First-principles data

## amorphous SiO2, one He atom, at one cell's bottleneck, in a ring of 6 Si and 6 O atoms, centred 2.31 Å from the nearest atom of the undisturbed glass, closest contact He to O 2.47 Å
PBE0-D3(BJ) on r2SCAN+rVV10 geometries results
remark: not checked against measurements; a learned potential made the glass
barrier to permeation (highest point of the easiest path through the glass, relative to the free gas): 0.15 eV
barrier to diffusion (highest point of the easiest path through the glass, relative to the lowest site): 0.21 eV